{"compound": "SrBi2Cu2O4Te2", "space_group": "I4/mmm", "method": "r2SCAN+rVV10", "ε″ (interband, 0.5 eV)": 7.4, "ε″ (interband, 0.75 eV)": 24, "ε″ (interband, 1 eV)": 11, "ε″ (interband, 1.25 eV)": 3.5, "ε″ (interband, 1.5 eV)": 2.3, "ε″ (interband, 2 eV)": 1.3}
{"compound": "Mg2Pd3In", "space_group": "P-3m1", "method": "r2SCAN", "ε″ (interband, 0.5 eV)": 51, "ε″ (interband, 0.75 eV)": 12, "ε″ (interband, 1 eV)": 5.1, "ε″ (interband, 1.25 eV)": 3.0, "ε″ (interband, 1.5 eV)": 2.4, "ε″ (interband, 2 eV)": 4.2}
{"compound": "Zr3Ti2Sn3", "space_group": "P63/mcm", "method": "r2SCAN", "ε″ (interband, 0.5 eV)": 45, "ε″ (interband, 0.75 eV)": 31, "ε″ (interband, 1 eV)": 23, "ε″ (interband, 1.25 eV)": 21, "ε″ (interband, 1.5 eV)": 24, "ε″ (interband, 2 eV)": 24}
{"compound": "Sc6Ag5Ga", "space_group": "Cmmm", "method": "r2SCAN", "ε″ (interband, 3 eV)": 8.5, "ε″ (interband, 5 eV)": 8.3}
{"compound": "La2Pt4AgP3", "space_group": "P-4m2", "method": "r2SCAN", "ε″ (interband, 3 eV)": 16, "ε″ (interband, 5 eV)": 7.7}
{"compound": "Ca2IrPd3Sb4", "space_group": "P-4m2", "method": "r2SCAN", "ε″ (interband, 3 eV)": 8.3, "ε″ (interband, 5 eV)": 7.9}
{"compound": "YScAgAu", "space_group": "F-43m", "method": "r2SCAN", "ε″ (interband, 3 eV)": 5.0, "ε″ (interband, 5 eV)": 6.4}
{"compound": "Ca3LaMg8", "space_group": "R3m", "method": "r2SCAN", "ε″ (interband, 0.5 eV)": 111, "ε″ (interband, 0.75 eV)": 69, "ε″ (interband, 1 eV)": 51, "ε″ (interband, 1.25 eV)": 27, "ε″ (interband, 1.5 eV)": 15, "ε″ (interband, 2 eV)": 7.8}
{"compound": "BaSrRh2Sn2", "space_group": "P4mm", "method": "r2SCAN", "ε″ (interband, 3 eV)": 7.3, "ε″ (interband, 5 eV)": 4.5}
{"compound": "ScIrZn2", "space_group": "I4/mmm", "method": "r2SCAN", "ε″ (interband, 3 eV)": 22, "ε″ (interband, 5 eV)": 7.2}
{"compound": "Ca3Au4Al7", "space_group": "C2/m", "method": "r2SCAN", "ε″ (interband, 3 eV)": 10, "ε″ (interband, 5 eV)": 5.2}
{"compound": "Y2ZnSnGe", "space_group": "Pmmn", "method": "r2SCAN", "ε″ (interband, 3 eV)": 11, "ε″ (interband, 5 eV)": 10}